Calculated properties

Crystal, Space group, System, Theory, Volume [Å3/atom]
Hf3SnO8, P-4m2, -, CHGNet 0.3.0 (machine-learned potential), 11.5
ordered In0.5Ga0.5P, "P3m1, no. 156", +4.5% biaxial strain in the (0001) plane, PBE, 25.3
intermetallic FePtPdNi, "Pmm2, no. 25", +1.2% biaxial strain in the (001) plane, EAM (force field), 13.0
intermetallic Au3Cu3Sn2, "Amm2, no. 38", -, LDA, 16.1